DFT results

At the DFT-PBEsol level, Sn diffusion along the coincidence interface of Cu(111) with N-terminated TiN(111) (matched at 4:3 surface cells, rotated by 30°, TiN strained by -2.4% and -2.4%) (remark: the same calculation in r2SCAN missed its lab check; an idealized interface) shows a Sn–V pair migration energy along [1̄01] (Cu sites) of 1.19 eV and a Sn–V pair migration energy along [12̄1] (Cu sites) of 1.19 eV.